First-principles data

crystal	symmetry	case	functional	DOS within ~0.2 eV of EF [states/eV per atom]	spin polarization near EF [%]	maximum site-projected spin moment [μB]
FeNi2Ga	P4/mmm	P = 7.5 GPa	HSEsol	0.227	9.54	3.160